[r²SCAN on r²SCAN+rVV10 geometries] amorphous HfO₂ bearing 6.7 OH groups per square nanometer, surface O atom (bonded to H and Hf, and to B of the adsorbate; donating an H bond to O; 1.2 Å below the adsorbate-free surface's top heavy atom) beside intact adsorbed BMe3, coverage 0.84 per nm² (remark: one small patch, and a learned potential made the glass): atoms-in-molecules (AIM) charge on O in the ground state = -1.40 e, atoms-in-molecules (AIM) charge on O with the core vacancy present and its charge counted = -0.86 e
[r²SCAN on r²SCAN+rVV10 geometries] hydroxylated bixbyite In2O3(111), with 3.4 bridging OH per nm², surface O atom (bonded to 2 In, and to Hf of the adsorbate; 0.8 Å below the adsorbate-free surface's top heavy atom) beside reacted HfCl4 (split into Cl3Hf (on In and O) and Cl (on In)), coverage 0.56 per nm² (remark: other products may be lower): atoms-in-molecules (AIM) charge on O in the ground state = -1.29 e, atoms-in-molecules (AIM) charge on O with the core vacancy present and its charge counted = -0.81 e
[r²SCAN on r²SCAN+rVV10 geometries] Si(100)-(2×1), with one OH and one H on each dimer, and every OH on the same side of the row, O atom (in a molecule with no bond to the surface; bonded to H and O; accepting an H bond from O, donating an H bond to O; one of 2 alike) of intact adsorbed H2O2, coverage 0.85 per nm² (remark: the surface is metastable, as it has a lower form; at best metastable, as a reacted form is lower; less sure, as electrons probably drifted into a level that the hole pulls down; a charge-transfer final state, so the main line may lie higher): atoms-in-molecules (AIM) charge on O with the core vacancy present and its charge counted = -0.49 e, adsorbate Bader electron gain in the core-hole state (overstates charge transfer) = 0.51
[r2SCAN] HfZrO₄ (hafnium zirconate) [No. 7], complex formed by strontium incorporated on the hafnium sublattice and a hydrogen interstitial, polar orthorhombic phase, Hf and Zr in alternate (001) planes, charge -1: Q_O (Bader, single atom at r = 1.2 Å from the defect centre) = -1.36 e, Q_O (Bader, single atom at r = 2.1 Å from the defect centre) = -1.35 e, Q_O (Bader, single atom at r = 2.3 Å from the defect centre) = -1.33 e, Q_O (Bader, single atom at r = 2.5 Å from the defect centre) = -1.30 e, Q_Zr (Bader, single atom at r = 2.7 Å from the defect centre) = 2.65 e, 2-atom average of the O net atomic charge (Bader) at 2.9 Å from the defect center = -1.33 e
[r²SCAN on r²SCAN+rVV10 geometries] bare (110) face of In₀.₅Ga₀.₅As, O atom (in O2; bonded to O, and to Ga of the surface) of reacted O3 (split into O2 (on As and Ga) and O (on As and Ga)), coverage 0.69 per nm² (remark: the alloy is an ordered stand-in; other products may be lower; less sure, as electrons probably drifted into a level that the hole pulls down): atoms-in-molecules (AIM) charge on O with the core vacancy present and its charge counted = -0.44 e, adsorbate Bader electron gain in the core-hole state (overstates charge transfer) = 0.64
[r2SCAN] cubic yttrium(III) oxide, complex formed by silicon incorporated on the yttrium sublattice and a hydrogen interstitial, charge 0, on the Y site with 6 O at 2.28 Å: 3-atom average of the O net atomic charge (Bader) at 2.0 Å from the defect center = -1.59 e, 3-atom average of the O net atomic charge (Bader) at 2.6 Å from the defect center = -1.41 e, 2-atom average of the Y net atomic charge (Bader) at 3.5 Å from the defect center = 2.20 e, 3-atom average of the Y net atomic charge (Bader) at 3.8 Å from the defect center = 2.20 e, 3-atom average of the O net atomic charge (Bader) at 4.0 Å from the defect center = -1.47 e, 2-atom average of the Y net atomic charge (Bader) at 4.2 Å from the defect center = 2.20 e
[r²SCAN on r²SCAN+rVV10 geometries] bare Ta(110), O atom (bonded to 3 Ta of the surface) of reacted OH (split into O (on Ta) and H (on Ta)), coverage 0.81 per nm² (remark: other products may be lower): atoms-in-molecules (AIM) charge on O in the ground state = -1.23 e, atoms-in-molecules (AIM) charge on O with the core vacancy present and its charge counted = -0.81 e, adsorbate Bader electron gain in the core-hole state (overstates charge transfer) = 0.57
[r2SCAN] hafnon (hafnium(IV) silicate), complex formed by lanthanum incorporated on the hafnium sublattice and a hydrogen interstitial, charge 0, atom: O with 1 H at 1.00 Å, 1 Si at 1.70 Å, 1 Hf at 2.35 Å and 1 La at 2.58 Å, 1.0 Å from the defect: QTAIM atomic charge of O in the ground state = -1.49 e, change in O Bader charge relative to the perfect crystal = -0.01 e
[r²SCAN on r²SCAN+rVV10 geometries] β-Si3N4(0001) with 6.0 F and 6.0 NH per nm², O atom (bonded to C and Al; accepting an H bond from N) of intact adsorbed AlMe2(OiPr), coverage 0.67 per nm² (remark: at best metastable, as a reacted form is lower): atoms-in-molecules (AIM) charge on O in the ground state = -1.40 e, atoms-in-molecules (AIM) charge on O with the core vacancy present and its charge counted = -0.79 e, adsorbate Bader electron gain in the core-hole state (overstates charge transfer) = 0.07
[r²SCAN on r²SCAN+rVV10 geometries] hydroxylated anatase TiO2(001), with 4.7 terminal OH per nm², surface O atom (bonded to 2 Ti, and to Si of the adsorbate; 0.7 Å below the adsorbate-free surface's top heavy atom) beside intact adsorbed SiHCl3, coverage 0.78 per nm² (remark: the real surface's full reconstruction is left out): atoms-in-molecules (AIM) charge on O in the ground state = -1.45 e, atoms-in-molecules (AIM) charge on O with the core vacancy present and its charge counted = -0.88 e
[r²SCAN on r²SCAN+rVV10 geometries] bare AlN(10-10), O atom (in C5H2F5O2; bonded to H and C, and to Al of the surface; donating an H bond to O) of reacted hexafluoroacetylacetone (enol) (split into C5H2F5O2 (on Al and N) and F (on Al)), coverage 1.08 per nm² (remark: other products may be lower): atoms-in-molecules (AIM) charge on O in the ground state = -1.30 e, atoms-in-molecules (AIM) charge on O with the core vacancy present and its charge counted = -0.80 e, adsorbate Bader electron gain in the core-hole state (overstates charge transfer) = 0.22
[r²SCAN on r²SCAN+rVV10 geometries] α-cristobalite SiO2(101) with 4.9 single silanols per nm², surface O atom (bonded to Si, and to Ni of the adsorbate; 0.2 Å below the adsorbate-free surface's top heavy atom) beside the adsorbed product of the step O-H* + Ni(acac)2 → O-Ni(acac)* + Hacac, coverage 0.61 per nm² (remark: the product may have lower forms): atoms-in-molecules (AIM) charge on O in the ground state = -1.46 e, atoms-in-molecules (AIM) charge on O with the core vacancy present and its charge counted = -0.83 e
[r²SCAN on r²SCAN+rVV10 geometries] OH/H-terminated Si₀.₅Ge₀.₅(100) (OH on Si and H on Ge of each dimer, alternating sides along the row), O atom (bonded to Ru; one of 2 alike) of intact adsorbed RuO4, coverage 0.82 per nm² (remark: one random arrangement of the alloy; at best metastable, as a reacted form is lower; a bond of the surface opens): atoms-in-molecules (AIM) charge on O in the ground state = -0.62 e
[r²SCAN on r²SCAN+rVV10 geometries] adsorbate-free Cu(100), O atom (bonded to H and C) of intact adsorbed acetic acid, coverage 0.99 per nm²: atoms-in-molecules (AIM) charge on O in the ground state = -1.24 e, atoms-in-molecules (AIM) charge on O with the core vacancy present and its charge counted = -0.82 e, adsorbate Bader electron gain in the core-hole state (overstates charge transfer) = 0.64
[r²SCAN on r²SCAN+rVV10 geometries] hydroxylated h-La₂O₃(0001) with 10.0 OH nm⁻², surface O atom (bonded to 3 La, and to Zr of the adsorbate; 0.3 Å below the adsorbate-free surface's top heavy atom) beside the adsorbed product of the step O-Zr(NEtMe)3* + H2O → O-Zr(NEtMe)2(OH)* + HNEtMe (earlier: Zr(NEtMe)4 binds at O-H and loses NEtMe as HNEtMe), coverage 0.83 per nm² (remark: one of several forms of this termination; the surface is metastable, as it has a lower form; the product may have lower forms; a little less sure, as it converged slowly): atoms-in-molecules (AIM) charge on O with the core vacancy present and its charge counted = -0.80 e
[r2SCAN] monoclinic ZrO2 [P21/c], Si on Zr's site next to Sr on Zr's site, charge -2, atom: O with 1 Si at 1.61 Å, 1 Zr at 2.22 Å and 1 Sr at 2.43 Å, 1.6 Å from the defect: QTAIM atomic charge of O in the ground state = -1.51 e, change in O Bader charge relative to the perfect crystal = -0.21 e
[r2SCAN] corundum (aluminium oxide), complex formed by fluorine incorporated on the oxygen sublattice and lanthanum incorporated on the aluminum sublattice, charge +1: Q_O (Bader, single atom at r = 2.2 Å from the defect centre) = -1.58 e, 3-atom average of the O net atomic charge (Bader) at 2.3 Å from the defect center = -1.60 e, Q_Al (Bader, single atom at r = 2.3 Å from the defect centre) = 2.51 e, Q_Al (Bader, single atom at r = 2.5 Å from the defect centre) = 2.51 e, Q_O (Bader, single atom at r = 2.6 Å from the defect centre) = -1.67 e, Q_Al (Bader, single atom at r = 2.9 Å from the defect centre) = 2.51 e
[r2SCAN] zircon-type ZrSiO₄, complex formed by phosphorus incorporated on the silicon sublattice and a silicon vacancy, charge -3: Q_O (Bader, single atom at r = 3.3 Å from the defect centre) = -1.49 e, Q_O (Bader, single atom at r = 3.5 Å from the defect centre) = -1.16 e, 2-atom average of the Zr net atomic charge (Bader) at 3.7 Å from the defect center = 2.67 e, Q_Zr (Bader, single atom at r = 3.8 Å from the defect centre) = 2.71 e, Q_Zr (Bader, single atom at r = 4.1 Å from the defect centre) = 2.74 e, 2-atom average of the O net atomic charge (Bader) at 4.2 Å from the defect center = -1.50 e
[r2SCAN] TiN (titanium(III) nitride) [No. 225], brittle cleavage on a (100) plane containing an interstitial oxygen layer, 2.79 O per nm² or 1 per 4 primitive cells of the plane, neutral cell, cut between atomic planes 2.12 Å apart, with Ti and N outermost on both sides, with O on the relaxed surface after cleaving: net Bader charge of oxygen = -0.90 e, nearest O–Ti separation = 1.628 Å, vertical position of O with respect to the outermost host atom (positive outward) = 1.63 Å
[r2SCAN] additional O atom in a-Hf₄₁Si₁₁N₄₈, in one cell, at the most stable site, with nearby atoms Hf 2.13, Hf 2.18, Hf 2.21, Hf 2.34, Hf 2.35 Å away (remark: a learned potential made the glass): QTAIM charge on O = -1.35 e, approx. partial volume V_O = 6.4 Å³, max. host atom displacement (N moves most) = 0.94 Å
[r2SCAN] rhombohedral lanthanum aluminum oxide [No. 167], complex formed by calcium incorporated on the lanthanum sublattice and magnesium incorporated on the aluminum sublattice, charge 0: Q_O (Bader, single atom at r = 1.6 Å from the defect centre) = -1.52 e, Q_O (Bader, single atom at r = 1.7 Å from the defect centre) = -0.87 e, Q_O (Bader, single atom at r = 1.9 Å from the defect centre) = -1.52 e, Q_O (Bader, single atom at r = 2.4 Å from the defect centre) = -0.83 e, Q_O (Bader, single atom at r = 2.9 Å from the defect centre) = -1.57 e, Q_O (Bader, single atom at r = 3.0 Å from the defect centre) = -1.57 e
[r2SCAN] amorphous ZrO2 between Pt(111) electrodes, O atom (bonded to 3 Zr at 2.10 to 2.17 Å; 3.0 Å into the amorphous ZrO2 from the electrode's outer plane) in a stack (remark: one small model of the interface): oxygen net charge from Bader partitioning of the ground-state density = -1.32 e, change in the atom's electron count on creating its core hole, for bands within about 1 eV of the Fermi level = 0.00
[r2SCAN] α-quartz GeO2 [P3121], F on O's site next to Si on Ge's site, charge +1, atom: O with 1 Si at 1.62 Å and 1 Ge at 1.74 Å, 1.6 Å from the defect: QTAIM atomic charge of O in the ground state = -1.46 e, change in O Bader charge relative to the perfect crystal = -0.20 e
[r²SCAN on r²SCAN+rVV10 geometries] hydroxylated wurtzite ZnO(0001), with 5.6 bridging OH per nm², O atom (in C3H9O3Sn; bonded to C and Sn, and to Zn of the surface) of the adsorbed product of the step O-H* + Sn(OMe)4 → O-Sn(OMe)3* + MeOH, coverage 0.92 per nm² (remark: the slab has an unscreened polarization field; the product may have lower forms): atoms-in-molecules (AIM) charge on O in the ground state = -1.22 e, atoms-in-molecules (AIM) charge on O with the core vacancy present and its charge counted = -0.73 e, adsorbate Bader electron gain in the core-hole state (overstates charge transfer) = 0.25